DFT results

When Si–Si bond scission by OH⁻ in water for the silicon model cluster Si(SiH<sub>3</sub>)F<sub>2</sub>–SiH<sub>3</sub> (with 4 extra explicit water molecules and 1 M etchant, via an associative route) is calculated with PBE0-D3(BJ)/SMD//B3LYP-D4 (remark: this method missed its lab check), the activation free energy at 25 °C (largest rise from the reactants or any earlier minimum) is 42.1 kJ/mol and the log10 of the pseudo-first-order Eyring rate constant per bond in s⁻¹ at 25 °C and 1 mol/L etchant is 5.4. When a Zn atom (bonded to 4 O; 3.45 Å from the defect) at an O vacancy (charge 0; the missing O was bonded to 2 Ga and 1 Zn; nearest metals Ga at 1.6 Å, Ga at 1.9 Å, Zn at 2.6 Å, Ga at 3.0 Å and Ga at 3.1 Å) in amorphous InGaZnO_x (In/Ga/Zn molar ratio 1/2/1) is calculated with r²SCAN (remark: not checked against measurements; a learned potential made the glass; with the core hole its sign may differ), the initial-state contribution to the Zn 1s binding energy shift from the average over Zn atoms in the defect-free film is 0.05 eV and the Zn 1s BE shift (initial state only, same atom, defective minus pristine) is 0.09 eV. We ran HSE on a S-on-O substitution (S<sub>O</sub>) in HZO (HfZrO<sub>4</sub>) [Pc, #7] (O site, 2 Hf + 1 Zr neighbours at a mean 2.11 Å, net moment 1 μB at charge +1 and 0 μB at charge 0) (remark: one charge is never the lowest (negative U)) and found that its (0/+) level relative to the valence band maximum is 1.52 eV and its (0/+) level's depth below the conduction band minimum is 4.10 eV. When a La-on-Ga substitution (La<sub>Ga</sub>) in luzonite Ga<sub>3</sub>AlAs<sub>4</sub> [P-43m, #215] (ordered phase of the alloy) is calculated with HSE, the nearest-neighbour La–As distance, charge state 0 is 2.82 angstrom and the La dopant offset from the lattice site at q = 0 is 0.34 angstrom. We ran LC-ωPBE on a Si DB with three O nearest neighbours near the Si(001)/SiO<sub>2</sub> interface (model #4) (3.3 Å into the amorphous SiO2 from interface 1, total charge 0, reaction: Si• + H2O → Si-OH + H) (remark: one path at one site in one model; the bonds that change differ from those named; a higher saddle may be missing; only one step of a longer route, starting from an intermediate; not checked against measurements) and found that its energy of the transition state with respect to the neutral dangling bond plus free H<sub>2</sub>O is 0.49 eV. We ran r²SCAN on cubic zinc-blende GaN with 16.7% of the cations substituted by Be and 16.7% by Ti (cell and ions relaxed to zero stress, single Ga<sub>32</sub>Be<sub>8</sub>Ti<sub>8</sub>N<sub>48</sub> SQS cell) (remark: not checked against measurements) and found that its cell length a is 4.435 angstrom. When the electron-induced gas-phase heterolytic cleavage of TeCl(NiPr<sub>2</sub>) to TeCl⁻ and NiPr<sub>2</sub>⁺ with rearrangement of the cation is calculated with B2GP-PLYP-D3(BJ)//ωB97X-D3(BJ) (remark: not checked against measurements), the reaction threshold energy from thermochemistry at 0 K is 4.38 eV. When a Cr-on-Ti substitution (Cr<sub>Ti</sub>) in rutile titanium dioxide [P4<sub>2</sub>/mnm, #136] (charge 0, spin 1, about C2 symmetry, nucleus: Ti with 6 O at 1.85 to 2.09 Å, 3.55 Å from the atom with the most spin, mean of 2 alike) is calculated with PBEsol on HSE06 geometries (remark: not checked against measurements), the C<sub>Q</sub>(⁴⁷Ti) is -20.5 MHz. We ran PBEsol on r2SCAN+rVV10 geometries on a shorted capacitor of polar (Pca21) HfO2 (001) between W(110) electrodes (8 cation planes thick, bcc W strained to fit the film, abrupt single-domain model, polarization counted from cubic fluorite, with 1/2 O added and 1/2 H added for each outermost cation at its top interface, polarized toward the top interface) (remark: not checked against measurements) and found that its n-type Schottky barrier shift at the top interface with respect to the stoichiometric case is -0.25 eV. We ran LAK on r2SCAN geometries on a Ga atom (bonded to 4 O at 1.81 to 1.86 Å) in indium gallium oxide (amorphous, 1 In per 1 Ga) (defect-free quenched configuration #6) (remark: such values missed their lab check; a learned potential made the glass) and found that its C_Q (e²qQ/h) of ⁷¹Ga is 15.2 MHz. When the reaction Ni(EtCp)2* + H* → Ni(EtCp)* + EtCpH* on Al-terminated Ni2Al3(10-11) (EtCpH: 1-ethylcyclopentadiene) is calculated with RPBE//rev-vdW-DF2 (remark: the path may rise further; only an estimate, as no saddle converged), the E<sub>act</sub> vs. separately adsorbed reactants is 1.18 eV. When diffusion of the pair of substitutional S and a vacancy on Si sites along the coincidence interface of tetragonal MoSi2(110) with bcc Ta(110) (3:7 interface supercell, azimuthal rotation 24.7°, misfit strain of 1.4% and -3.1% taken up by Ta) is calculated with GGA-PBEsol (remark: the same calculation in r2SCAN missed its lab check; an idealized interface), the barrier height for diffusive migration along [-111] is 1.85 eV, the activation energy for in-plane migration normal to [-111] is 1.85 eV, the lowest activation energy for migration along the boundary minus that in the bulk is 0.72 eV and the migration barrier in the easiest direction minus the bulk's, plus the segregation energy is -0.57 eV. We ran harmonic transition-state theory on rev-vdW-DF2 on SiHCl<sub>3</sub>* → SiCl<sub>3</sub>* + H* on Si-terminated C54-TiSi<sub>2</sub>(111) with 8.8 Br/nm² preadsorbed (slab cell with a surface area of 1.36 nm²) (remark: this method missed its lab check on clean surfaces' barriers; the layer has a lower arrangement that the search missed; the surface itself rearranges; the search may have missed a lower arrangement of the layer; may include a further rebuilding of the surface; the layer is metastable; may be too fast, as any rise to the separated fragments isn't counted) and found that its log10(reaction probability per collision from the gas) at 300 °C, site blocking by the layer ignored is -13.4. We ran r2SCAN+rVV10 on Be and Si co-doped wurtzite GaN (4.17% and 4.17% of cation sites, respectively) (cell relaxed to zero stress, single Ga<sub>44</sub>Be<sub>2</sub>Si<sub>2</sub>N<sub>48</sub> SQS, all units switched together via the layered hexagonal phase) (remark: not checked against measurements) and found that its polarization reversal barrier is 484.6 meV per formula unit, its ΔE(reversed − initial), same dopant site occupancy is -1.3 meV per formula unit and its ½ΔP on switching, c-axis component is 136.1 μC/cm². We ran r2SCAN+rVV10 on an O atom (in C3H7O; bonded to C, and to 3 Ta of the surface) of reacted iPrOH (split into C3H7O (on Ta) and H (on Ta)) on clean (110) surface of tantalum (surface coverage 0.81 nm⁻²) (remark: other products may be lower) and found that its O–C bond length is 1.49 angstrom, its closest O–Ta contact distance to the surface is 2.16 angstrom, its longest O–Ta(surf) bond length is 2.23 angstrom and its height z (z = 0 at the top heavy atom of the adsorbate-free surface) is 1.4 angstrom. We ran r²SCAN on P at a vacancy trap on the Au sublattice of purple plague (AuAl<sub>2</sub>) [Fm-3m, #225] (P in 8-fold Al coordination) (remark: not checked against measurements; the lowest interstitial has a host atom off its site, which may take a high barrier to reach; in the undisturbed crystal it would dissolve less, bind to vacancies more strongly and perhaps move faster) and found that its binding energy E<sub>b</sub> between the vacancy and the P interstitial (zero-point vibrations omitted, positive if binding is favourable) is 3.89 eV and its vacancy trapping energy of interstitial phosphorus with zero-point correction (positive when trapping is favorable) is 3.89 eV. We ran r2SCAN+rVV10 on Al<sub>0.75</sub>Sc<sub>0.25</sub>N:Be,O (layered hexagonal, planarity enforced, Be = 2.08% of cations, O = 2.08% of anions) (cell and ions relaxed to zero stress, single Al<sub>35</sub>Sc<sub>12</sub>BeN<sub>47</sub>O SQS cell) (remark: not checked against measurements) and found that its cell length a is 3.387 angstrom and its c lattice parameter is 4.254 angstrom. When an O atom (bonded to 4 In at 2.07 to 2.27 Å) in amorphous InGaZnO_x (In/Ga/Zn molar ratio 10/1/1) (defect-free quenched configuration #7) is calculated with r2SCAN with semicore states (remark: such values missed their lab check; a learned potential made the glass), the ¹⁷O quadrupole coupling constant (C_Q) is 2.17 MHz. When K in an interstitial position (K<sub>i</sub>) in rhombohedral aluminum fluoride is calculated with r²SCAN (remark: this charge state isn't settled), the nearest-neighbour K–F distance, charge state 0 is 2.29 angstrom. When B-for-Ti substitution in amorphous Ti<sub>35</sub>Al<sub>15</sub>N<sub>50</sub> (sample mean, one value per site) is calculated with RPBE on r2SCAN geometries (remark: not checked against measurements; a learned potential made the glass), the E<sub>sub</sub> with μ_B and μ_Ti set to the bulk elements is 2.18 eV. When a Zn atom (bonded to 5 O at 2.03 to 2.19 Å) in amorphous In-Ga-Zn oxide (In:Ga:Zn = 1:3:2) (defect-free, quenched sample 8) is calculated with LAK on r2SCAN geometries (remark: such values missed their lab check; a learned potential made the glass), the ⁶⁷Zn quadrupole coupling constant (C_Q) is 28.8 MHz. We ran rev-vdW-DF2 on an ordered monolayer of the carboxylic acid C12H22O2 (R-COOH → RCOO* + ½ H2, R = undec-10-enyl) on (111) face of bare rhodium (5.36 × 10¹⁴ molecules/cm², 1 per cell) (remark: this kind of calculation missed its lab check; such tilts were far too large) and found that its chain tilt θ<sub>t</sub> away from the perpendicular to the surface is 7 deg. We ran RPBE on 2-atom Re nucleus on a Pt(111) substrate (lowest total energy among the structures sampled, no cluster-surface reaction) (remark: the same calculation in r2SCAN+rVV10 missed its lab check) and found that its average adatom–adatom binding energy per atom of the cluster, isolated-adatom reference (positive = attractive) is 0.42 eV, its detachment energy of one atom to an isolated adatom is 0.84 eV, its E/atom above the bulk metal is 2.10 eV and its average binding energy per atom of the supported cluster, free-atom reference (positive = bound) is 4.94 eV. When a free-standing (101) film of 8 cation layers cut from polar orthorhombic (Pca21) HfO2 (polar axis c, with 1 × (O replaced by 2 Cl) on each face per 36 Å² cell) is calculated with PBEsol on r2SCAN+rVV10 geometries (remark: not checked against measurements; includes the effect of the field from its faces' net charge; it may have no barrier to the lower form; only metastable), the excess energy normalised to surface area, averaged over both sides, taking the crystal and free HCl and H<sub>2</sub>O at 0 K as zero is 0.866 J m-2 and the ΔE vs. bulk m-phase (P21/c) and free HCl and H<sub>2</sub>O at 0 K is 305.8 meV per cation.